Simulation summary

When an O vacancy with added 2 H near the interface of HfO2 on Si(001) (0.3 Å into the amorphous HfO2 from interface 1, the upper (001) face of Si against HfO2) is calculated with HISS (remark: one site in one model; one charge is only metastable; the passivant doesn't stay bonded at the defect; its depth differs with its charge; the same calculation in HSE06 missed its lab check), the transition level above valence band of Si (+3/+2) is -0.16 eV and the transition level above valence band of Si (+2/+1) is 2.30 eV.
We ran harmonic transition-state theory on RPBE//rev-vdW-DF2 on the decomposition of SiH2N(CH3)2* to N(CH3)2* + SiH2* on the Si-terminated (10-11) facet of hexagonal-phase MoSi2 (remark: further bonds break past the saddle) and found that its log10 of the backward rate constant in s⁻¹ (300 °C, per site at unit coverages) is 7.6.
When the gas-phase dissociation LaMe2(OH) → LaMe2 + OH is calculated with B2GP-PLYP-D3(BJ)//ωB97X-D3(BJ) (remark: not checked against measurements), the bond dissociation energy at 0 K is 5.25 eV.
When a Zn atom (bonded to 4 O; 3.75 Å from the defect) at an O vacancy (charge 0; the missing O was bonded to 1 Ga and 2 Zn; nearest metals Ga at 1.6 Å, Zn at 1.7 Å, Zn at 2.1 Å, Zn at 2.9 Å and Ga at 3.0 Å) in amorphous InGaZnO4 of low density (5.24 g/cm³) is calculated with LAK on r2SCAN geometries (remark: such values missed their lab check; a learned potential made the glass; includes a lasting rearrangement of the glass; the sign means little, as η is near 1), the quadrupole coupling C_Q of ⁶⁷Zn is -14.0 MHz.
When polar orthorhombic (Pca21) ZrO2 with Yb on 12.5% of the cation sites and compensating vacancies on 3.12% of the O sites (zero pressure, one Zr28Yb4O62 SQS) is calculated with HSE06 (remark: not checked against measurements; the polar phase is strongly distorted; uncertain, as one strain is very soft), the Hill bulk modulus is 200 GPa and the Hill shear modulus is 84 GPa.
We ran LDA on r2SCAN+rVV10 geometries on a free-standing (101) film of 6 cation layers cut from tetragonal (P42/nmc) HfO2 (indexed on a 3.6 × 3.6 × 5.2 Å cell, bare, doped with 2 Gd for Hf and 1 O vacancy per 45 Å² cell, dopants in the second cation layer) (remark: the same calculation in r2SCAN+rVV10 missed its lab check; the doped film is only metastable; the doped film is only metastable with the dopants in the middle) and found that its segregation energy from the film's middle (negative if favorable) is -0.481 eV per Gd.
We ran B2GP-PLYP-D3(BJ)//ωB97X-D3(BJ) on gaseous OsBr (name: osmium monobromide) and found that its electronic energy of the sextet relative to the quartet is 0.25 eV.
When a Si atom (bonded to 4 Cl) of intact adsorbed SiCl4 on adsorbate-free Ru(0001) (surface coverage 0.99 nm⁻²) is calculated with RPBE ΔSCF on r2SCAN+rVV10 geometries (remark: not checked against measurements; at best metastable, as a reacted form is lower), the core-level Si 2p3/2 binding-energy shift (relative to Si bonded to 4 Cl in gaseous SiCl4, after adding the adsorbate-free surface's work function) is -2.02 eV.
When NH3-promoted Si–N hydrolysis of the silicon nitride model cluster SiF3-N(SiH3)2 in water (microsolvated by 3 extra waters, 1 mol/L etchant, associative route) is calculated with ωB97M-V/SMD//B3LYP-D4 (remark: this method missed its lab check; ωB97M-V's Si-N barriers are far below those from measured etch rates), the Gibbs energy barrier at 25 °C (largest rise from the reactants or any minimum reached first) is 58.1 kJ/mol and the log10 of the Eyring rate per bond in s⁻¹ (25 °C, 1 mol/L of etchant) is 2.6.
When Mo_Si-V_Si pair in cubic molybdenum silicide (Mo3Si) in Pm-3n, no. 223 is calculated with RPBE + transition-state theory with r2SCAN vibrations (remark: the same calculation in r2SCAN missed its lab check on diffusion in compounds), the log10 of the defect's own diffusion coefficient in cm²/s at 300 °C is -31.8.
When polar orthorhombic (Pca21) HfO2 with Sr on 6.25% of the cation sites and compensating vacancies on 3.12% of the O sites ((111) film, in-plane biaxial strain +2%, a single quasi-random Hf30Sr2O62 configuration) is calculated with r2SCAN+rVV10 (remark: not checked against measurements; the polar phase is strongly distorted), the lattice constant a is 5.255 Å, the lattice constant b is 5.067 Å and the lattice constant c is 5.135 Å.
We ran ωB97M-V//ωB97X-D3(BJ) on the gas-phase dissociative electron attachment e⁻ + MoO2Cl(NMe2) → MoO2(NMe2)⁻ + Cl (remark: not checked against measurements; far from the other functionals) and found that its thermochemical threshold energy at 0 K is 2.63 eV.
We ran harmonic transition-state theory on optB88-vdW//rev-vdW-DF2 on *CH3CH2CH2C → *CH3CH2CHC + *H on RuAl(100) (Al-terminated) (remark: the same calculation in rev-vdW-DF2 missed its lab check on barriers) and found that its log10 of the forward rate constant in s⁻¹ (200 °C) is 8.2, its log10 of the forward rate constant in s⁻¹ (300 °C) is 9.0, its log10 of the forward rate constant in s⁻¹ (400 °C) is 9.6 and its log10 of the backward rate constant in s⁻¹ (300 °C, per site at unit coverages) is 8.3.
We ran CCSD(T)//PBE0-D3(BJ) on the gas-phase reaction BMe2(OEt) → BMe2(OH) + C2H4 (remark: not checked against measurements) and found that its activation enthalpy at 298 K (one step) is 271.1 kJ/mol.
When an O atom (bonded to 1 In, 1 Ga and 2 Zn at 1.91 to 2.20 Å) in amorphous indium gallium zinc oxide with an atomic ratio of In:Ga:Zn = 1:3:6 (pristine structure from quench run 1) is calculated with r2SCAN with semicore states (remark: such values missed their lab check; a learned potential made the glass), the quadrupole coupling C_Q of ¹⁷O is 1.84 MHz.
When diffusion of the Al self-interstitial along the Σ9 (221)[1-10] symmetric tilt grain boundary in CsCl-type NiAl is calculated with GGA-PBEsol (remark: not checked against measurements; the defect's lowest form includes an antisite, and might come apart), the migration barrier (along [1-10]) is 1.02 eV, the migration barrier (along [11-4]) is 2.16 eV, the migration barrier in the easiest direction minus the bulk's is 0.69 eV and the migration barrier in the easiest direction minus the bulk's, plus the segregation energy is -4.20 eV.